At the r2SCAN+U level, Ca2MnV2O8·2H2O [P-1] shows a fully spin-polarised energy range at the top of the valence band of 1.63 eV and a spin splitting between the conduction band edges of 0.08 eV.
At the DFT-r2SCAN level, Li4Sn3Se8 [R-3m] shows a Li–Se nearest-neighbor distance of 2.54 angstrom, a Li–Li nearest-neighbor distance of 2.67 angstrom and a Sn–Se nearest-neighbor distance of 2.70 angstrom.
At the DFT-r2SCAN level, MgCrAu6 [P4/mmm] shows an incompressibility of 132 GPa.
According to DFT-r2SCAN, Sr2PuNbO6 [C2/m] has an effective valence band density of states (300 K) of 4.7e+20 cm⁻³ and a ΔE to next VB (same spin) of 0.04 eV.
At the DFT-r2SCAN level, K2Li2P2O7 [C2/c] shows an enthalpy of formation of -2.52 eV atom⁻¹.
According to r2SCAN+rVV10, Cu2Sn3Cl8 [C2/m] has a centroid of the occupied Cl 3p PDOS (E_VBM = 0) of -3.79 eV.
According to DFT-r2SCAN, Sc3N2 [R-3m] has a Sc–N nearest-neighbor distance of 2.18 angstrom.
According to DFT-r2SCAN, Ba3RuO6 [C2/m] has a calculated energy band gap of 0.00 eV.